First-principles data

| Formula | Space group | System | Method | Remark | ΔE$_{sub}$ [eV] |
|---|---|---|---|---|---|
| BaSr2S3 | Immm | Lu substituting for Sr, 1 in 10 | DFT (PBEsol) | - | 0.79 |
| orthorhombic Al$_4$AsP$_2$Sb | Amm2 | Te dopant on an As site, 1/6 substitution | HSE06 hybrid DFT | doubtful | 1.14 |